Simulation summary

A cadmium-for-hafnium substitution (CdHf) in hafnium silicate (HfSiO4) [I4_1/amd, no. 141] (1 in 6) was studied in r2SCAN, where its substitution energy equals 12.9 eV. A neutral magnesium vacancy (VMg) in LiMgCl2Br [P2_1/m, no. 11] (30-atom cell, from the pure elements) was studied in SCAN+rVV10 (remark: doubtful: it includes the strain energy of another functional's geometry), where its formation energy equals 7.5 eV. BaAuSn intermetallic [P6_3/mmc, no. 194] was studied in r2SCAN+SOC, where its density of states within about 0.4 eV of the Fermi level equals 0.782 states/eV per atom. The (0 1 0) surface of LaPd8In2 intermetallic [P-1, no. 2] (6.2 Å film) was studied in PBEsol, where its work function equals 4.7 eV. An atomically thin sheet of In2SeS [Pmn2_1, no. 31] (1 layer) was studied in r2SCAN+D3(BJ)-ATM+SOC, where its electron affinity equals 4.3 eV. A calcium-for-lithium substitution (CaLi) in lithium ruthenium oxide LiRuO3 [R-3c, no. 167] (1 in 8) was studied in r2SCAN, where its lattice constant a equals 5.129 Å, its lattice constant c equals 13.00 Å and its change in volume per atom equals 2.724 %. Ba2MgCd intermetallic [P4/mmm, no. 123] was studied in PBEsol, where its density equals 4.587 g/cm³, its mean distance to the nearest neighbour equals 3.643 Å, its lattice constant a equals 5.948 Å, its lattice constant c equals 4.209 Å, its mean distance from Mg to its 8 nearest neighbours equals 3.643 Å and its mean distance from Cd to its 8 nearest neighbours equals 3.643 Å. Within PBEsol, a tin-for-gallium substitution (SnGa) (site 2 of 2) in manganese gallate (MnGa2O4) [I-4, no. 82] (1 in 10) is found to have a substitution energy of 2.2 eV. A bismuth-for-selenium substitution (BiSe) (site 4 of 4) in MgZn2Se2Te [P3m1, no. 156] (1 in 12) was studied in PBEsol (remark: doubtful), where its net spin moment of the cell equals 0.246 μB and its largest spin moment on one atom equals 0.047 μB. Within PBEsol, a (100)-oriented film of Mg4Pt2Ga3 intermetallic (about 14 Å thick (on the ordered crystal's own axes)) is found to have a lattice constant a of 4.249 Å, a lattice constant b of 5.513 Å, a mean distance to the nearest neighbour of 2.629 Å and a height between the outermost atoms of 12.18 Å. Within PBEsol, Ta substituting for K in rhombohedral KNbO3 [R3m] (1 in 7) (remark: doubtful: the moment doesn't fit the electron count, so bands are partly filled on this k-mesh) is found to have a calculated widest gap near the Fermi level of 2.160 eV and a calculated gap between filled and empty levels of 0.000 eV. A neutral antimony antisite on the phosphorus site (SbP) (site 2 of 3) in In7P3As3Sb [Imm2, no. 44] (28-atom cell) was studied in r2SCAN0, where its calculated widest gap near the Fermi level equals 1.278 eV and its calculated gap between filled and empty levels equals 1.278 eV. Within PBEsol, a (110)-oriented film of ScAuZnAl intermetallic (about 9 Å thick, with Cd for the outermost Zn) is found to have a density of states within about 0.2 eV of the Fermi level of 0.420 states/eV per atom. Within PBEsol, a neutral Mg-on-Ga antisite in SrMg2AuGa [I4mm] (25-atom cell) is found to have a density of states within about 0.4 eV of the Fermi level of 0.537 states/eV per atom. A neutral lanthanum interstitial (La_i) in La2Ta2O5Se2 [I4/mmm, no. 139] (33-atom cell, from the pure elements) was studied in vdW-DF3-opt2 (remark: doubtful: it includes the strain energy of another functional's geometry), where its formation energy equals -1.5 eV. Within HSE06, a neutral palladium vacancy (VPd) (5-fold site) in Ba2CaPd3Bi4 intermetallic [P-4m2, no. 115] (30-atom cell, from the pure elements) (remark: doubtful: it includes the strain energy of another functional's geometry) is found to have a formation energy of 1.3 eV. Within PBEsol, the (11-20) surface of Mg3TiRh4 intermetallic [R-3m, no. 166] (10.9 Å film) is found to have a density of states within about 0.2 eV of the Fermi level of 0.492 states/eV per atom. Within PBEsol, the (0001) surface of Sc4Pd2Ag intermetallic [R-3m, no. 166] (22.2 Å film) is found to have a density of states within about 0.2 eV of the Fermi level of 0.969 states/eV per atom. Within PBEsol, the (100) surface of ZrTiZnGa [I-4m2] (6.2 Å film) is found to have a surface energy of 1.8 J/m². A neutral magnesium interstitial (Mg_i) in MgLa5Sc2 intermetallic [I4mm, no. 107] (32-atom cell) was studied in r2SCAN, where its density of states within about 0.4 eV of the Fermi level equals 1.196 states/eV per atom. Within r2SCAN-L, Bi substituting for Te (site 4 of 5) in Hg5ZnSeTe5 [P1] (1 in 15) (remark: doubtful: it includes the strain energy of another functional's geometry) is found to have a substitution energy of 1.3 eV. Pd6In3Sn5 intermetallic [Cm, no. 8] was studied in r2SCAN, where its volume equals 21 Å³ per atom. Within PET-OMAD-S (machine-learned potential), YSc4 [I4/m] is found to have a shear modulus (Hill average) of 23.84 GPa, a Young's modulus (Hill average) of 60.91 GPa, an elastic constant C11 of 72.77 GPa, an elastic constant C12 of 29.85 GPa, an elastic constant C13 of 34.60 GPa and an elastic constant C33 of 66.97 GPa. Within PBEsol+DMFT, TiFe4In intermetallic [F-43m, no. 216] is found to have a largest lasting moment of a d shell in the paramagnet of 1.306 μB and a largest instantaneous moment of a d shell of 2.150 μB. Within vdW-DF2, a manganese-for-chromium substitution (MnCr) in HfNbCr4 intermetallic [F-43m, no. 216] (1 in 16) is found to have a substitution energy of -0.2 eV. CdPt2Ga intermetallic [Fmmm, no. 69] was studied in OFR2, where its density of states within about 0.4 eV of the Fermi level equals 0.291 states/eV per atom. Within HSE06, TiV3C2P2 [P3m1] is found to have a density of states within about 0.2 eV of the Fermi level of 0.282 states/eV per atom. Within LDA, RbSc5Te7Se [Cm] (remark: doubtful) is found to have a mean electron effective mass of 0.51 electron masses. Within HSE06, the (10-10) surface of Ti3Ru2Sn3 [P-62m] (6.3 Å film) (remark: doubtful: it includes the strain energy of another functional's geometry) is found to have a surface energy of 1.9 J/m². The (110) surface of TiRhCoZn [F-43m] (8.3 Å film) was studied in HISS, where its calculated band gap equals 0.0 eV. the sodium scandium sulfide NaScS2 [R-3m, no. 166] was studied in r2SCAN, where its formation energy equals -2.0 eV per atom. Mg4IrPtAl2 intermetallic [P-6m2, no. 187] was studied in SG4 (remark: doubtful: it includes the strain energy of another functional's geometry), where its formation energy equals -0.6 eV per atom.